Computed values

Compound  System  Functional  Remark  Result
substitutional fluorine impurity (F_O) in amorphous InGaZnO4  at an O site originally bonded to Ga at 1.93 Å, Zn at 1.95 Å, Ga at 1.97 Å, Fermi level at the conduction band minimum, against ½F2 and ½O2  HSE06  a learned potential made the glass; not checked against measurements; one site in one model; includes a lasting rearrangement of the glass  charged-state formation energy (q = -1) 0.32 eV
a single H adatom on Ru(0001)  -  r2SCAN+rVV10  the program warned about an electronic state  closest Ru separation at the energetically most favourable adsorption site 1.89 Å; zad − z_top(clean) at the lowest-energy site 1.07 Å; Bader charge at the preferred adsorption site -0.29 e; abs(μ_spin) on the adatom (Hirshfeld, lowest site) 0.00 Bohr magnetons; energy of the hcp hollow relative to the fcc hollow 0.043 eV
amorphous SiO2 with 4.1 OH per nm²  reaction [C5H9O2]* + MoCl5 → Cl* + [C5H9O2]MoCl4 at a full inhibitor layer of pivalic acid (bound by tBuCOOH + OH* → C5H9O2* + H2O; 2.8 per nm²), less one molecule per cell,, 1.45 nm² cell  r2SCAN+rVV10  an unconfirmed saddle; one patch of a glass that a learned potential made; the slab has a lower form  transition-state Mo–O distance (reacting atoms) 2.60 Å; transition-state Cl–Si distance (reacting atoms) 3.34 Å; transition-state Mo–Cl distance (reacting atoms) 2.33 Å; transition-state O–Si distance (reacting atoms) 1.69 Å
wurtzite Al0.67Sc0.33N(0001) film sandwiched between Ti-terminated TiN(111) electrodes under short-circuit conditions  8 cation planes thick, ordered alloy with zigzag chains of the rarer cation, rock-salt TiN strained to fit the film, abrupt single-domain model, with 2/3 N added for each outermost cation at its top interface  r2SCAN+rVV10  not checked against measurements; the electrode is strained by up to 5.6%; an electrode reconstructed; such voltages were far off in lab checks, mostly with the wrong sign  internal bias voltage at zero displacement field (top minus bottom electron barrier height) 0.63 V